barium trisulfide(100) surface (space group Aea2, orthorhombic), 10.3 Å thick by r²SCAN+D4 => E_vac − E_CBM 3.02 eV
MgNaRbO₂(001) surface (space group C2/c, monoclinic), 6.9 Å thick by DFT (PBEsol) => E_vac − E_CBM 2.00 eV
germanium(II) iodide (space group R3̄m, rhombohedral), sheet, 3 ML by HSE06 hybrid DFT => E_vac − E_CBM 3.54 eV
Cd2STe (space group Pmn21), (100) surface, 8.7 Å film by DFT (PBEsol) => E_vac − E_CBM 4.06 eV
Na₃Sr₂CaSb₂Bi(010) surface (space group Amm2, orthorhombic), 7.0 Å thick by r2SCAN meta-GGA => E_vac − E_CBM 2.41 eV
ordered WS₁.₅Te₀.₅, sheet by r2SCAN meta-GGA (remark: doubtful) => E_vac − E_CBM 4.36 eV
SnGaBaH(112̄0) surface (space group P3m1, trigonal), 6.8 Å thick by r2SCAN meta-GGA (remark: doubtful: the cells may differ in a second way, such as a distortion that only some of them made, so their differences needn't come from the stated change) => E_vac − E_CBM 3.74 eV
In₂AgPSe₂(100) surface (space group I4̄m2, tetragonal), 4.2 Å thick by HSE06 hybrid DFT => E_vac − E_CBM 3.90 eV
YLuO3 (space group R-3), (10-11) surface, 9.3 Å film by HSE06 hybrid DFT => E_vac − E_CBM 1.51 eV
ordered Cd₀.₂Zn₀.₈Se₀.₆Te₀.₄(010) surface (space group Imm2, orthorhombic), 6.3 Å thick by r2SCAN meta-GGA => E_vac − E_CBM 3.63 eV
Pb₆STe₅(101̄0) surface (space group P3̄m1, trigonal), 7.8 Å thick by DFT-LDA => E_vac − E_CBM 4.21 eV
PbTe (space group P63/mmc), (11-20) surface, 13.5 Å film by HSE06 hybrid DFT => E_vac − E_CBM 3.75 eV; vs experiment: PbTe (phase not stated): electron affinity = 4.6 eV (77 K)
HfSSe, sheet by MS2 => E_vac − E_CBM 5.03 eV
Sr3In2As4 (space group C2/m), (110) surface, 12.1 Å film by DFT (PBEsol) => E_vac − E_CBM 2.91 eV
AlGa₂BAs₄(010) surface (space group Cm, monoclinic), 9.6 Å thick by HSE06 hybrid DFT => E_vac − E_CBM 4.20 eV
palladium(II) selenite (space group C2/m, monoclinic), sheet, 3 ML by r²SCAN+rVV10 => E_vac − E_CBM 4.38 eV
PtLaI (space group P3̄m1, trigonal), sheet, 1-layer slab by rVV10 => E_vac − E_CBM 4.13 eV
SnPbTe₂, (11-20) film, approximately 9 Å thick, {110} in cubic notation by HISS => E_vac − E_CBM 3.83 eV
InAl4P5 (space group I-4), (100) surface, 13.1 Å film by r²SCAN+D3(BJ)-ATM => E_vac − E_CBM 4.30 eV
SnPb₄Se₂Te₃(010) surface (space group Cm, monoclinic), 4.4 Å thick by HSEsol => E_vac − E_CBM 3.37 eV
Ag2AlBSe4 (space group I-4), (100) surface, 5.8 Å film by HSE03 => E_vac − E_CBM 4.26 eV
2H-tungsten(IV) telluride, sheet, 4 ML by rev-vdW-DF2 => E_vac − E_CBM 3.96 eV
MoAgLiO₄(100) surface (space group I4̄, tetragonal), 12.6 Å thick by DFT (PBEsol) => E_vac − E_CBM 4.17 eV
IrNaRb₂Cl₆(112̄0) surface (space group P3̄m1, trigonal), 14.0 Å thick by HSE06 hybrid DFT => E_vac − E_CBM 2.94 eV